First-principles data

Formula  Case  Functional  Remark  O K-edge XANES peak height (absolute cross section, peak 1 of 3) [Mb]  O K-edge XAS intensity at the top of peak 2 of 3 (as a cross section) [Mb]  O K-edge absorption cross section at the 3rd of 3 peaks [Mb]
low-density amorphous structure of InGaZnO4 at 5.24 grams per cubic centimetre  O atom (neighbours Ga at 1.94 Å (which has 5 O), Zn at 1.97 Å (4 O), Zn at 2.09 Å (4 O), In at 2.16 Å (5 O)), defect-free, quenched sample 1, 1 eV broadening, energy scale calibrated to ZnO's measured peak  r2SCAN with a full core hole  not checked against measurements; a learned potential made the glass  1.17  0.67  0.91
a-InGaZnO (In:Ga:Zn = 10:1:1)  O atom (neighbours In at 2.17 Å (which has 6 O), In at 2.18 Å (5 O), In at 2.33 Å (7 O), In at 2.59 Å (6 O)), defect-free, quenched sample 2, 1 eV broadening, energy scale calibrated to ZnO's measured peak  r2SCAN with a full core hole  not checked against measurements; a learned potential made the glass  1.20  0.75  0.52